Compound & Space group & Case & Method & Result \\
\hline
InGaZnO$_{4}$ (indium gallium zinc oxide) & #10 & $\mathrm{Hg_{Ga}}$, Ga and Zn ordered in rows, charge 0, spin 1/2, about Cs symmetry, nucleus: O with 1 Ga at 1.93 Å, 2 Zn at 2.07 Å and 1 Hg at 2.18 Å, with the most spin & PBEsol on HSE06 geometries & ¹⁷O isotropic hyperfine coupling constant -23.7 MHz; ¹⁷O dipolar hyperfine coupling T (A∥ = a$_{iso}$ + 2T) -31.3 MHz; e²qQ/h for ¹⁷O -2.89 MHz; atomic spin population (Voronoi partitioning) 0.195 electrons \\
hydroxylated α-cristobalite SiO$_{2}$(101) (single silanols, 4.9 OH/nm²) & - & Si atom (in a molecule with no bond to the surface; bonded to N and 3 C) of intact adsorbed SiMe3(NEt2), coverage = 0.61/nm2 & r²SCAN+rVV10 & internuclear distance of the silicon-nitrogen bond 1.78 angstrom; shortest Si–C bond length 1.86 angstrom; longest Si-C bond distance 1.87 angstrom; height along the surface normal, measured from the adsorbate-free slab's topmost heavy atom 2.2 angstrom \\